{"compound": "SnGeSi8", "space_group": "P1, #1", "system": "point defect Si_i⁰, 30-atom cell, from the pure elements", "method": "r²SCAN", "defect formation energy [eV]": 4.03}
{"compound": "Sr2PtNiO6", "space_group": "R-3", "system": "La substituting for Sr, 1 in 6", "method": "PBEsol", "lattice parameter along the a axis [Å]": 5.564, "lattice parameter c [Å]": 13.02, "mean dopant–neighbour distance over the 9 closest atoms [Å]": 2.549, "volume change per atom [%]": 0.602}
{"compound": "V5Ta5Si6", "space_group": "Amm2, #38", "system": "point defect N_i⁰, 32-atom cell, from the pure elements", "method": "MACE-MPA-0 (machine-learned potential)", "defect formation energy [eV]": -2.74}
{"compound": "Sn5AuP4(100)", "space_group": "I4/mmm, #139", "system": "7.8 Å film", "method": "r2SCAN+SOC", "workfunction [eV]": 4.75}
{"compound": "Al3Co2", "space_group": "P-3m1, #164", "method": "BEEF-vdW", "density of states N(E) averaged over approximately EF ± 0.4 eV [states/eV per atom]": 0.774}
{"compound": "arsenopyrite-type RhP2", "space_group": "P21/c", "system": "(100) surface, 10.6 Å film", "method": "HSE06", "theoretical lowest direct bandgap [eV]": 0.383}
{"compound": "TiHf4C5", "system": "(100)-cut slab, about 7 Å thick ({310} on the underlying cubic axes), with Si for the outermost C", "method": "HSE06", "density of states N(E) averaged over approximately EF ± 0.2 eV [states/eV per atom]": 0.281}
{"compound": "ZrHfAsP(11-20)", "space_group": "P-6m2, #187", "system": "5.5 Å film", "method": "r²SCAN", "workfunction [eV]": 4.03}
{"compound": "titanium monosilicide", "space_group": "Cmmm, #65", "system": "point defect Va_Ti⁰, 32-atom cell", "method": "PBEsol", "density of states N(E) averaged over approximately EF ± 0.4 eV [states/eV per atom]": 0.635}
{"compound": "KRb2TeH", "space_group": "P4/mmm, #123", "system": "point defect Va_H⁰, 40-atom cell, from the pure elements", "method": "r²SCAN", "defect formation energy [eV]": 1.22}
{"compound": "CaIrRu", "space_group": "Imma", "method": "r²SCAN", "Debye temperature from elastic constants [K]": 269.8}
{"compound": "In7P5As2", "space_group": "P1, #1", "system": "point defect Va_In⁰ (site 5 of 7), 28-atom cell", "method": "r²SCAN", "avg. 1NN radial relaxation around the defect (+ outward, − inward) [Å]": -0.228, "maximum atomic displacement in the host lattice [Å]": 0.283}
{"compound": "Nb6C3N", "space_group": "R3, #146", "system": "point defect Va_C⁰ (site 2 of 3), 40-atom cell", "method": "r2SCAN+D3(BJ)", "density of states N(E) averaged over approximately EF ± 0.4 eV [states/eV per atom]": 0.402}
{"compound": "PdTeSe", "space_group": "P21/m, #11", "method": "HSE12s", "theoretical band gap [eV]": 0.00}
{"compound": "Rh2Ir", "space_group": "I41/amd, #141", "method": "WC", "density of states N(E) averaged over approximately EF ± 0.4 eV [states/eV per atom]": 1.232}
{"compound": "MoW", "space_group": "Amm2, #38", "system": "point defect Mo_W⁰ (site 3 of 3), 36-atom cell, Mo-rich", "method": "r²SCAN", "defect formation energy [eV]": 0.00}
{"compound": "MgZrTiO5", "space_group": "Cmc21", "method": "SevenNet-0 (machine-learned potential)", "heat of formation [eV atom⁻¹]": -3.10}
{"compound": "Zn3Cd3B2P2O14", "space_group": "P1", "method": "r²SCAN", "electron effective mass m* [m0]": 0.43}
{"compound": "Pd2IrTe6", "space_group": "P-31m, #162", "system": "point defect Va_Te⁰, 27-atom cell", "method": "HSE06", "density of states N(E) averaged over approximately EF ± 0.4 eV [states/eV per atom]": 0.328}
{"compound": "Ce4Cu4O4TeS3", "space_group": "I4mm", "method": "HSE06", "largest atomic spin magnetic moment [μ_B]": 0.963}
{"compound": "Zn4Ag3Pt", "space_group": "P4/mmm, #123", "method": "HSE06", "remark": "doubtful: it includes the strain energy of another functional's geometry", "heat of formation [eV atom⁻¹]": -0.22}
{"compound": "Nb2HfGe(001)", "space_group": "Cmcm, #63", "system": "8.1 Å film", "method": "r²SCAN", "density of states N(E) averaged over approximately EF ± 0.2 eV [states/eV per atom]": 0.899}
{"compound": "InCu3", "space_group": "C2/m, #12", "method": "r²SCAN", "density of states N(E) averaged over approximately EF ± 0.4 eV [states/eV per atom]": 0.272}
{"compound": "Co2Ga3", "space_group": "P-3m1", "system": "neutral Ga interstitial, 30-atom cell, Ga-rich", "method": "r2SCAN+SOC", "remark": "doubtful: it includes the strain energy of another functional's geometry", "defect formation energy [eV]": 0.15}
{"compound": "V2MgO4", "space_group": "I41/amd, #141", "system": "point defect Cu_Mg, 1 in 4", "method": "r²SCAN", "remark": "not the ground state", "density of states N(E) averaged over approximately EF ± 0.4 eV [states/eV per atom]": 0.508, "spin polarization near EF [%]": 99.50, "net spin magnetization integrated over the cell [μ_B]": 15, "largest atomic spin magnetic moment [μ_B]": 1.560}
{"compound": "Ag2AuSr(11-20)", "space_group": "R3m, #160", "system": "7.0 Å film", "method": "PBEsol", "surface energy per unit area [J/m2]": 0.83}
{"compound": "Al3PdMg3Ge2(10-10)", "space_group": "P-62m, #189", "system": "17.5 Å film", "method": "LDA", "density of states N(E) averaged over approximately EF ± 0.2 eV [states/eV per atom]": 0.302}
{"compound": "ThCs2I6(111)", "space_group": "Fm-3m, #225", "system": "6.9 Å film", "method": "HSE06", "theoretical lowest direct bandgap [eV]": 4.297}
{"compound": "InSc3Y2N6", "space_group": "Pm, #6", "system": "point defect Hf_Sc (site 1 of 3), 1 in 6", "method": "HSE06", "theoretical largest Eg near the Fermi energy [eV]": 1.179, "theoretical E_LUMO − E_HOMO [eV]": 0.000}
{"compound": "Zr2Hf3CN4", "space_group": "I4mm, #107", "method": "PET-OMat-S (machine-learned potential)", "remark": "without LO-TO splitting", "highest Γ-point phonon frequency [1/cm]": 573}
{"compound": "NiWTi2(110)", "space_group": "P4/mmm, #123", "system": "6.6 Å film", "method": "r2SCAN+rVV10", "surface energy per unit area [J/m2]": 2.76}
{"compound": "Ti2Cl3Br3", "space_group": "P-62m", "method": "r2SCAN50", "theoretical E_LUMO − E_HOMO [eV]": 3.735}